According to HSE06, Ag2AuGaF6 [P2_1/c] has a theoretical band gap Eg of 2.7 eV.
At the HSE06+D3 level, CdAsO2F [P1] shows a theoretical band gap Eg of 3.6 eV.
At the r2SCAN level, Mn2SnSe4 [Cmmm] shows a theoretical band gap Eg of 0.1 eV.
At the r2SCAN level, RhSbS [P2_13] shows a theoretical band gap Eg of 1.1 eV.